Computed values

With GGA-PBEsol, we obtain for barium iridium arsenide (BaIr2As2) [I4/mmm] a bulk modulus of 96 GPa. With rVV10, we obtain for hexagonal Sb2Te (uniaxial strain ∥ [1-100]: +0.8%) a volume of 33.7 Å³/atom. Calculations on strontium tin bromide (SrSnBr6) [Fm-3m] with HSE yield an energy of formation of -1.22 eV/atom. Calculations on CuAg2Pd intermetallic [I4/mmm] with DFT-LDA yield a volume of 14.3 Å³/atom. With HSE, we obtain for barium scandium copper germanide (BaScCu2Ge2) [P-3m1] (at the lattice parameters of BaYCu2Ge2) a calculated band gap of 0.00 eV. With r²SCAN, we obtain for La4NiIn3 intermetallic [Pmm2] a density of 6.553 g/cm³, a mean distance to the nearest neighbour of 2.938 Å, a lattice constant a of 4.622 Å, a lattice constant b of 4.715 Å, a lattice constant c of 11.15 Å and a mean distance from the In site to its 2 nearest neighbours of 2.847 Å. Calculations on Ag5Cu3 intermetallic [P4/mmm] (uniaxial strain ∥ [110]: -0.75%) with EAM (force field) yield an energy relative to the unstrained cell of 0.120 meV/atom and a uniaxial stress, positive in tension of -0.347 GPa. Calculations on RbAg2AuS2 [C2/m] (-0.8% biaxial strain in the (010) plane) with DD-RSH-CAM+SOC yield a calculated band gap of 3.19 eV.